First-principles data

[SG4] B2IrLaRu [#119]: formation energy = -0.58 eV/atom
[HSE06] NiPtTiZn [#119], neutral Ti-on-Zn antisite, calculated in a cell of 32 atoms (remark: doubtful: the average over energy may be far from the value at the Fermi level itself, and can even change the other way): density of states within about 0.4 eV of the Fermi level = 0.271 states/eV per atom
[r2SCAN+rVV10] NiO6V2(0 1 0) slab [#38], t_film = 10.7 Å: net magnetic moment = 0.22 μB/atom
[r²SCAN] Ni4Pt3(11-20) slab [#160], t_film = 5.3 Å: surface energy = 2.14 J/m2